Simulation summary

clean (110) surface of molybdenum, reaction Mo(C6H6)2 → C12H11Mo* + H* (by C-H scission) at a full inhibitor layer of aniline (bound by aniline → C6H6N* + ½ H2; 2.6 per nm²), at a gas pressure of 10 Pa, in a 1.54 nm² simulation cell by transition-state theory on rev-vdW-DF2//r²SCAN+rVV10 (remark: not checked against measurements; a structure isn't fully relaxed; an unconfirmed saddle; the inhibitors move aside, over an unknown barrier; with estimated vibrations) → log10 of the reactive uptake coefficient at 250 °C -17.0